Calculated properties

PET-OMAD-S (machine-learned potential) run on rhombohedral NaCd4As3 [#166], substitutional In on the Cd site (In(Cd)) (4-fold site), site fraction 1/16 finished: ΔE_sub = 0.1 eV